{"formula": "Pb3MgS4", "sg": "R-3m", "xc": "PBEsol", "formation energy per atom [eV atom⁻¹]": -0.75}
{"formula": "CaO3", "sg": "Aea2", "xc": "SevenNet-l3i5 (machine-learned potential)", "remark": "doubtful: it relaxed to a cell whose proportions differ from the given one's by over 8%", "formation energy per atom [eV atom⁻¹]": -1.37}
{"formula": "BaCuP", "sg": "P6_3/mmc", "xc": "PET-MAD-S 1.6 (machine-learned potential)", "formation energy per atom [eV atom⁻¹]": -0.91}
{"formula": "Mg2Cd2ZnTe5", "sg": "R3m", "xc": "r2SCAN", "formation energy per atom [eV atom⁻¹]": -0.75}
{"formula": "Y2AgAuS4", "sg": "Pm", "xc": "HSE06", "formation energy per atom [eV atom⁻¹]": -1.48}
{"formula": "MgLa2Al7", "sg": "P-4m2", "xc": "r2SCAN+D3(BJ)-ATM", "formation energy per atom [eV atom⁻¹]": -0.36}
{"formula": "SrMg2Ag4", "sg": "I4/mmm", "xc": "PET-OMAD-S (machine-learned potential)", "formation energy per atom [eV atom⁻¹]": -0.23}
{"formula": "L1₁-ordered PtCu", "xc": "AM05", "formation energy per atom [eV atom⁻¹]": -0.16}
{"formula": "RbKTl2In4Te4", "sg": "C2/m", "xc": "SevenNet-l3i5 (machine-learned potential)", "formation energy per atom [eV atom⁻¹]": -0.39}
{"formula": "BaSrZnAsSb", "sg": "Pm", "xc": "r2SCAN", "formation energy per atom [eV atom⁻¹]": -1.07}
{"formula": "Co2Ge2Si", "sg": "P-3m1", "xc": "MACE-MPA-0 (machine-learned potential)", "formation energy per atom [eV atom⁻¹]": -0.25}
{"formula": "Zr2TiS3H3Br3", "sg": "Cm", "xc": "LDA", "formation energy per atom [eV atom⁻¹]": -1.41}
{"formula": "KHF2", "sg": "R-3m", "expt.": "KHF2 (I4/mcm): formation enthalpy -222.6 kcal/mol (298 K)", "xc": "LDA", "remark": "doubtful: it includes the strain energy of another functional's geometry", "formation energy per atom [eV atom⁻¹]": -2.51}
{"formula": "RhAg", "sg": "Pm-3m", "xc": "RPA@PBEsol", "remark": "doubtful: it includes the strain energy of another functional's geometry", "formation energy per atom [eV atom⁻¹]": 0.44}
{"formula": "Rb2V2Br5Cl", "sg": "Amm2", "xc": "vdW-DF2", "remark": "not the ground state", "formation energy per atom [eV atom⁻¹]": -1.57}
{"formula": "GaAs", "sg": "P6_3/mmc", "expt.": "GaAs (F-43m): formation enthalpy -17.7 kcal/mol (298 K)", "xc": "PBEsol", "formation energy per atom [eV atom⁻¹]": -0.02}